Ni9In2Ga [P4/mmm] was studied in r²SCAN (remark: metallic, and in good metals electrons carry most of the heat), where its bulk over shear modulus equals 2.29, its longitudinal sound speed equals 5.51 km/s, its transverse sound speed equals 2.89 km/s, its mean sound speed equals 3.24 km/s, its Debye temperature equals 419 K and its minimum lattice thermal conductivity equals 1.2 W/(m K). Within r2SCAN+rVV10, C4H12AlN [P21/c] is found to have a bulk over shear modulus of 2.00, a longitudinal sound speed of 3.65 km/s, a transverse sound speed of 2.00 km/s, a mean sound speed of 2.23 km/s, a Debye temperature of 322 K and a minimum lattice thermal conductivity of 1.0 W/(m K). Within r2SCAN+rVV10, La2MgBi [P4/mmm] (remark: metallic, and in good metals electrons carry most of the heat) is found to have a bulk over shear modulus of 1.54, a longitudinal sound speed of 3.57 km/s, a transverse sound speed of 2.10 km/s, a mean sound speed of 2.33 km/s, a Debye temperature of 220 K and a minimum lattice thermal conductivity of 0.43 W/(m K). MnGaCr2Te6 [R3] was studied in r2SCAN+rVV10 (remark: metallic, and in good metals electrons carry most of the heat), where its bulk over shear modulus equals 2.49, its longitudinal sound speed equals 3.78 km/s, its transverse sound speed equals 1.93 km/s, its mean sound speed equals 2.16 km/s, its Debye temperature equals 217 K and its minimum lattice thermal conductivity equals 0.48 W/(m K). Within r2SCAN+U, InCr2VO6 [R3] is found to have a bulk over shear modulus of 2.27, a longitudinal sound speed of 7.67 km/s, a transverse sound speed of 4.04 km/s, a mean sound speed of 4.51 km/s, a Debye temperature of 613 K and a minimum lattice thermal conductivity of 1.8 W/(m K). Within r2SCAN+rVV10, Tl3VS4 [I-43m] is found to have a bulk over shear modulus of 3.47, a longitudinal sound speed of 2.58 km/s, a transverse sound speed of 1.18 km/s, a mean sound speed of 1.33 km/s, a Debye temperature of 133 K and a minimum lattice thermal conductivity of 0.31 W/(m K). Within r2SCAN+rVV10, PbTe2 [I4/mcm] is found to have a bulk over shear modulus of 2.49, a longitudinal sound speed of 2.94 km/s, a transverse sound speed of 1.51 km/s, a mean sound speed of 1.69 km/s, a Debye temperature of 156 K and a minimum lattice thermal conductivity of 0.32 W/(m K). PtTi3Te6 [R-3] was studied in r²SCAN (remark: metallic, and in good metals electrons carry most of the heat), where its bulk over shear modulus equals 1.92, its longitudinal sound speed equals 3.56 km/s, its transverse sound speed equals 1.97 km/s, its mean sound speed equals 2.20 km/s, its Debye temperature equals 224 K and its minimum lattice thermal conductivity equals 0.49 W/(m K). Within r²SCAN, Pd6Au5Sb [Immm] (remark: metallic, and in good metals electrons carry most of the heat) is found to have a bulk over shear modulus of 4.03, a longitudinal sound speed of 3.78 km/s, a transverse sound speed of 1.63 km/s, a mean sound speed of 1.84 km/s, a Debye temperature of 215 K and a minimum lattice thermal conductivity of 0.60 W/(m K). Within r²SCAN, IrPSe [Pbca] is found to have a bulk over shear modulus of 1.54, a longitudinal sound speed of 5.69 km/s, a transverse sound speed of 3.36 km/s, a mean sound speed of 3.72 km/s, a Debye temperature of 432 K and a minimum lattice thermal conductivity of 1.0 W/(m K). Sc3Fe4P4 [Immm] was studied in r²SCAN (remark: metallic, and in good metals electrons carry most of the heat), where its bulk over shear modulus equals 1.53, its longitudinal sound speed equals 6.27 km/s, its transverse sound speed equals 3.70 km/s, its mean sound speed equals 4.10 km/s, its Debye temperature equals 507 K and its minimum lattice thermal conductivity equals 1.3 W/(m K). Ni5Zn4Al [P4/mmm] was studied in r²SCAN (remark: metallic, and in good metals electrons carry most of the heat), where its bulk over shear modulus equals 2.71, its longitudinal sound speed equals 5.54 km/s, its transverse sound speed equals 2.75 km/s, its mean sound speed equals 3.09 km/s, its Debye temperature equals 406 K and its minimum lattice thermal conductivity equals 1.2 W/(m K). U3O8 [Cmcm] was studied in r2SCAN+U, where its bulk over shear modulus equals 2.61, its longitudinal sound speed equals 5.32 km/s, its transverse sound speed equals 2.68 km/s, its mean sound speed equals 3.00 km/s, its Debye temperature equals 359 K and its minimum lattice thermal conductivity equals 0.96 W/(m K). Within r²SCAN, ScMgAuIn [F-43m] (remark: metallic, and in good metals electrons carry most of the heat) is found to have a bulk over shear modulus of 2.95, a longitudinal sound speed of 3.89 km/s, a transverse sound speed of 1.88 km/s, a mean sound speed of 2.11 km/s, a Debye temperature of 232 K and a minimum lattice thermal conductivity of 0.58 W/(m K). Sc5Ge2Sb2 [Cmce] was studied in r²SCAN (remark: metallic, and in good metals electrons carry most of the heat), where its bulk over shear modulus equals 1.70, its longitudinal sound speed equals 5.17 km/s, its transverse sound speed equals 2.97 km/s, its mean sound speed equals 3.30 km/s, its Debye temperature equals 351 K and its minimum lattice thermal conductivity equals 0.79 W/(m K).